Simulation summary

When an O atom (bonded to 2 Ga and 1 Zn; 3.16 Å from the defect) at an O vacancy (charge +2; the missing O was bonded to 1 In, 2 Ga and 1 Zn; nearest metals In at 2.2 Å, Zn at 2.4 Å, Ga at 2.5 Å, Ga at 2.8 Å and In at 3.1 Å) in a-InGaZnO4 model prepared by cooling at 3 K/ps is calculated with HSE06 on r²SCAN geometries (remark: such values missed their lab check; a learned potential made the glass), the oxygen-17 quadrupolar coupling C_Q is 5.03 MHz.
We ran r²SCAN with semicore states on an O atom (bonded to 1 Ga and 3 Zn at 1.93 to 2.04 Å) in amorphous In-Ga-Zn oxide (In:Ga:Zn = 1:1:2) (defect-free, quenched sample 2) (remark: such values missed their lab check; a learned potential made the glass) and found that its oxygen-17 quadrupolar coupling C_Q is 2.54 MHz.